K2TeOF4 (C2/c) | r2SCAN+rVV10 | ΔEf -2.49 eV per atom
In6TeO12 (R-3) | DFT (r2SCAN) | ρ_calc 7.17 g/cm3 | energy above the convex hull of competing phases 5 meV/atom | atomization energy per atom 4.38 eV per atom